Within r²SCAN + spin-orbit coupling, C7H6S4 (P21/c) is found to have a r²SCAN bandgap including SOC of 2.02 eV.